According to ωB97M-V/SMD//B3LYP-D4, the first transition state in the aqueous cleavage of the In-O bond of In(OH)2(H2O)-OSn(OH)3 (a cluster model of an oxide of In, Ga, Zn or Sn, such as IGZO or ITO) by F⁻ (3 further explicit waters, etchant at 1 mol/L, a path on which the metal first binds the new group; at this point: In-F forms) has a In-F Wiberg bond order (forming bond) of 0.10.